Crystal; Symmetry; Case; Functional; Remark; Vertical emission energy if radiative (hole capture at charge 0) [eV]; Vertical photoionization energy (hole release from charge +1) [eV]
monoclinic HfO2; P21/c, #14; complex formed by Zr on the Hf site and an O vacancy, O site with Hf coordination number 4 and average bond distance 2.20 Å, supercell moment 1 μB for charge +1, 0 μB for charge 0, metastable atomic arrangement for charge +1; DD-r2SCAN; "the host also self-traps holes; such values missed their lab check"; 3.16; 5.15